First-principles data

At the DFT (LDA) level, Se-site Sb (site 1 of 2) in SeS2 (P1, No. 1) (1 out of 12) shows a total spin moment ms of the cell of 1 μB and a highest spin magnetic moment among all atomic sites of 0.249 μB.
At the DFT (LDA) level, a neutral vacant Br site (site 2 of 2) in NaSr2InBr6 (R3, No. 146) (calculated in a cell of 30 atoms) shows a total spin moment ms of the cell of 1 μB and a highest spin magnetic moment among all atomic sites of 0.108 μB.